Calculated properties

Calculations on the aqueous [Ga(H2O)6]³⁺ ion (geometry: octahedral, multiplicity: 1) with B3LYP-D4/C-PCM with no outer waters yield a shortest gallium–water bond length of 1.991 Å and a longest Ga–O(aqua) distance of 1.997 Å.
With DFT-r2SCAN, we obtain for amorphous InGaZnO4 containing an H_i defect (charge +1, hydroxyl O bonded to In at 2.18, 2.23 and 2.52 Å, next O at 2.75 Å from H) (remark: a learned potential made the glass; this method's wavenumbers just missed their lab check) a harmonic O-H stretching frequency of 3692 cm-1, a bond length d(O-H) of 0.970 Å and a QTAIM charge of H of 0.57 e.
Calculations on an O atom (of a hydroxyl; neighbours Zn at 2.12 Å (which has 4 O), In at 2.22 Å (6 O), In at 2.38 Å (4 O); H at 0.975 Å; 0.98 Å from the defect) at interstitial H (charge -1; as a hydroxyl; nearest metals Zn at 2.7 Å, Ga at 2.7 Å, Zn at 2.7 Å, In at 2.8 Å and In at 3.0 Å) in amorphous oxide with a metal composition of In:Ga:Zn = 4:2:3 with LAK on r²SCAN geometries (remark: such values missed their lab check; a learned potential made the glass; metals trap two of the electrons, and in HSE06 such forms are almost never as stable as charge +1; includes a lasting rearrangement of the glass) yield a NQCC C_Q for ¹⁷O of -5.74 MHz and a quadrupole asymmetry parameter η of 0.55.
Calculations on Al_Si–C_Si in β-trisilicon tetranitride (P63/m) (charge -1, Cs symmetry, local vibrational mode: the highest of 2, in a phonon gap) with RPBE at r²SCAN's lattice (remark: its lab check passed, but had no case like this) yield a vibrational frequency in the harmonic approximation of 816 cm-1.